DFT results

## cubic Co in Fm3̄m, pure shear stress on the (111) plane in the [11̄0] direction
PBEsol results
relative volume change at 17.5% shear strain: 0.9 %

## cubic Mo₃Al in Pm3̄n, Cr₃Si-type, uniaxial tension along [100], other stress components relaxed
r²SCAN results
remark: past the first instability in r2SCAN
ΔV/V_0 at 35% tensile strain: 22.1 %

## Ni in Fm-3m, in tension along [100], other stresses relaxed
PBEsol results
remark: past the first instability in PBEsol
ΔV/V_0 at 30% tensile strain: 15.1 %
ΔV/V_0 at 32.5% tensile strain: 16.7 %
ΔV/V_0 at 35% tensile strain: 18.4 %
ΔV/V_0 at 37.5% tensile strain: 20.1 %
ΔV/V_0 at 40% tensile strain: 21.9 %
ΔV/V_0 at 42.5% tensile strain: 23.6 %

## AlN in P6₃mc, ordered alloy with yttrium at a site fraction x = 1/4 on the aluminum sublattice, wurtzite phase, neutral Al₃YN₄ cell with P3m1 symmetry, Y ordered in complete (0001) layers, under uniaxial tensile stress along [0001]
r²SCAN results
remark: the cell distorts with no load, and only one orientation of that was followed; a plane has slipped, so the cell is no longer wurtzite
ΔV/V_0 at 1% tensile strain: 0.6 %
ΔV/V_0 at 2.5% tensile strain: 1.6 %
ΔV/V_0 at 5% tensile strain: 3.4 %
ΔV/V_0 at 7.5% tensile strain: 5.2 %
ΔV/V_0 at 10% tensile strain: 7.4 %
ΔV/V_0 at 12.5% tensile strain: 9.6 %